* gaseous SnCl3(OCH2CF3): PBE0-D3(BJ) Sn-Cl distance (centre to ligand) 2.286 Å, Sn-O distance (centre to ligand) 1.948 Å, intrinsic atomic orbital charge on the central Sn 1.44 e, Bader charge on the central Sn 2.18 e
* gaseous SnClBr, name: bromochlorotin: ωB97X-D3(BJ) Sn-Cl distance 2.350 Å, Sn-Br distance 2.489 Å, Br-Sn-Cl angle 98 degrees
* gaseous SnCl4(AsH3): PBE0-D3(BJ) Sn-Cl distance (centre to ligand) 2.293 Å, Sn-As distance (centre to ligand) 3.695 Å, intrinsic atomic orbital charge on the central Sn 1.29 e, Bader charge on the central Sn 2.07 e
* gaseous SnCl3(OiPr), name: trichloro(isopropoxo)tin: ωB97X-D3(BJ) Sn-Cl distance (center to ligand) 2.285 Å, Sn-O distance 1.921 Å, smallest Cl-Sn-Cl angle 109 degrees, largest Cl-Sn-Cl angle 110 degrees, smallest Cl-Sn-O angle 107 degrees, largest Cl-Sn-O angle 112 degrees